gas-phase reaction Hf(NMe2)4(SMe2) → Hf(NMe2)4 + Me2S by ωB97M(2)//PBE0-D3(BJ) (remark: not checked against measurements) => bond dissociation enthalpy at 298 K 41.8 kJ mol⁻¹
wurtzite ZnO (P63mc), In migration by the interstitial mechanism, path: the lowest for long-range travel within one plane, charge +3 by DFT-HSE06 (remark: depends on the cell's size; not checked against measurements) => lowest principal component of the activation elastic dipole tensor, transition state minus the orientation average of the ground state (positive if the crystal expands) -2.1 eV, middle principal value of the elastic dipole difference between the transition state and the orientational average of the ground state, positive for expansion 0.9 eV, largest eigenvalue of ΔPij = Pij(saddle) − ⟨Pij(ground state)⟩ averaged over orientations (positive for lattice expansion) 3.7 eV
amorphous phase of In-Ga-Zn-O with 3:1:2 cation stoichiometry, O atom (bonded to 2 In and 2 Zn; 2.46 Å from the defect) (the higher in coupling of 2 such) at interstitial H (charge -1; as H on metal; nearest metals In at 1.8 Å, Zn at 1.8 Å, In at 2.8 Å, Zn at 2.8 Å and Zn at 3.0 Å) by LAK on r²SCAN geometries (remark: such values missed their lab check; a learned potential made the glass; usually not the lowest form at this charge; includes a lasting rearrangement of the glass) => oxygen-17 quadrupolar coupling C_Q 3.22 MHz
amorphous phase of In-Ga-Zn-O with 3:1:1 cation stoichiometry, O atom (bonded to 2 In and 2 Zn at 2.00 to 2.21 Å), defect-free, quenched sample 4 by HSE06 on r²SCAN geometries (remark: such values missed their lab check; a learned potential made the glass) => oxygen-17 quadrupolar coupling C_Q 2.51 MHz
gaseous Zr(MeCp)Me, name: methyl(methylcyclopentadienyl)zirconium by r²SCAN-D4//ωB97X-D3(BJ) (remark: not checked against measurements) => vertical ionisation energy (VIE) 5.92 eV, IE_ad 5.65 eV, VEA 0.47 eV
diamond cubic Si (Fd-3m, no. 227), Fe in an interstitial position, charge 0, spin 1, about Td symmetry, nucleus: Fe with 10 Si at 2.39 to 2.74 Å, part of the defect and with the most spin by PBEsol on HSE06 geometries => Voronoi atomic spin population ρ 1.862 electrons
an isolated pair of neutral In and Au atoms, lowest electronic state found, classical scattering by the repulsive part of the potential, by centre-of-mass energy by scalar-relativistic LDA (remark: not checked against measurements) => momentum-transfer cross section at 100 eV 5.70 Å², momentum-transfer cross section at 300 eV 3.76 Å², momentum-transfer cross section at 1000 eV 2.16 Å², momentum-transfer cross section at 3000 eV 1.22 Å²
amorphous SiO2 with 4.1 OH per nm², reaction O-H* + ZrCl4 → O-ZrCl3* + HCl at a full inhibitor layer of (dimethylamino)trimethylsilane (bound by SiMe3(NMe2) + H* → SiC3H9* + C2H7N; 2.8 per nm²), less one molecule per cell,, 1.45 nm² cell, gas at 10 Pa by transition-state theory on r²SCAN+rVV10 (remark: not checked against measurements; one patch of a glass that a learned potential made; the slab has a lower form; with estimated vibrations) => log10(net TOF / s⁻¹) at 150 °C, without competing reactions 2.8, log10(net TOF / s⁻¹) at 250 °C, without competing reactions 2.3, log10(net TOF / s⁻¹) at 350 °C, without competing reactions 1.9